r²SCAN with semicore states predicts that an O atom (bonded to 2 In, 1 Ga and 1 Zn at 1.97 to 2.54 Å) in amorphous InGaZnO4 (defect-free, quenched sample 5) (remark: such values missed their lab check; a learned potential made the glass) has a ¹⁷O QCC (C_Q) of 1.71 MHz.